[r2SCAN+rVV10] hydroxylated α-Al2O3(0001), with 5.1 terminal OH and 5.1 bridging OH per nm², surface O atom (bonded to 3 Al; 2.3 Å below the adsorbate-free surface's top heavy atom) beside the adsorbed product of the step O-H* + ZrCp(NMe2)3 → O-Zr(C5H5)(NMe2)2* + HNMe2, coverage 0.73 per nm² (remark: the product may have lower forms): shortest O–Al bond length = 1.72 Å, maximum bond distance r_max(O–Al) = 1.89 Å